Calculated properties

Within r2SCAN+rVV10, S4Sn3 in C2/m (remark: without LO-TO splitting) is found to have a highest Γ-point phonon frequency of 308 cm⁻¹.
Cr4GeTe8 in F-43m was studied in r2SCAN+rVV10 (remark: without LO-TO splitting), where its highest Γ-point phonon frequency equals 247 cm⁻¹.
Within r2SCAN+U, Co3MnO8 in P6_3mc (remark: without LO-TO splitting) is found to have a highest Γ-point phonon frequency of 738 cm⁻¹.
Within r2SCAN, Ba2EuO6Ta in R-3 (remark: without LO-TO splitting) is found to have a highest Γ-point phonon frequency of 794 cm⁻¹.